| crystal | space group | system | functional | result |
|---|---|---|---|---|
| CaMg6NiO8 | P4/mmm | at 600 K | r²SCAN+U | cubic anharmonic force as a percentage of the harmonic force at classical thermal displacements 19; four-phonon percentage of the total scattering rate of heat-carrying phonons 12 |
| SrZnSnSe4 | Ama2 | - | r²SCAN+rVV10 and r²SCAN | elastic constant C11 55.4 GPa; elastic constant C12 21.2 GPa; elastic constant C13 23.1 GPa; elastic constant C22 65.2 GPa; elastic constant C23 20.9 GPa; elastic constant C33 84.8 GPa |